Computed values

Q: What does r2SCAN+rVV10 give for CaThBr₆ in Pmma?
A: The electron effective mass along the a axis is 8.7 m₀, the electron effective mass along [001] is 17 m₀ and the conduction-band effective mass along b is 46 m₀.

Q: What does r2SCAN+rVV10 give for NaAcCl₄ in I4₁/amd?
A: The cell volume per atom is 27.6 Å3/atom.

Task: estimate the DFT-r2SCAN result for Li2ZrF6 in P-31m.
Answer: m_e* in the ab plane 8.1 m₀ and electron effective mass along [001] 16 m₀

Task: estimate the DFT-r2SCAN result for Mg2Pd8Sb in C2/m.
Answer: ΔE_f -0.47 eV atom⁻¹

Q: What does DFT-r2SCAN give for LaY₂Mg₃Rh₂Pt in Amm2?
A: The mean La Bader volume is 22.9 Å^3, the mean Y Bader volume is 16.9 Å^3, the mean Mg Bader volume is 7.4 Å^3, the mean Rh Bader volume is 35.8 Å^3 and the mean Pt Bader volume is 42.6 Å^3.

Task: estimate the DFT-r2SCAN result for Cs₃SiF₇ in P4/mbm.
Answer: principal component of the electric field gradient at the silicon site -0.24 ×10²¹ V/m² and η of the EFG at Si 0.50

Q: What does DFT-HSE06 give for Sr₃Hf₂ZrAs₆ in C2/m?
A: The computed bandgap is 0.00 eV.

Task: estimate the DFT-r2SCAN result for V₄GeSiC₂ in P6̄m2.
Answer: unscreened plasma energy of the conduction electrons 3.71 eV, minimum principal-axis bare plasma energy ħω_p,min 3.37 eV, ħω of the lowest plasmon 22.22 eV, negative of the ratio of the real to the imaginary part of the permittivity at 633 nm 0.01, total solar absorptance of an opaque surface 45 % and visible transmittance T_vis at a film thickness of 10 nm 27 %

Task: estimate the DFT-r2SCAN result for NiAu6 in C2/m.
Answer: resistivity × MFP, worst axis 17.4 ×10⁻¹⁶ Ω m²

Q: What does r2SCAN+rVV10 give for Ba12CuAu5 in C2/m?
A: The shortest Ba–Cu bond length is 3.22 Å and the shortest Ba–Au bond length is 3.25 Å.

Task: estimate the r2SCAN+rVV10 result for K₃PaSn₂Te₆ in C2/m.
Answer: electron effective mass m_n* (density of states) 23 m₀, effective conduction band density of states (300 K) 2.7e+21 per cm³, CB1–CB2 separation 0.07 eV, effective mass of holes 0.86 m₀, m_h* (DOS) 2.6 m₀ and VB effective density of states at 300 K 1e+20 per cm³

Task: estimate the r2SCAN+U result for Cd₂NiTeO₆ in P2₁/c.
Answer: mean Cd Bader volume 13.5 Å^3, mean Ni Bader volume 8.8 Å^3, mean Te Bader volume 8.4 Å^3 and mean O Bader volume 11.7 Å^3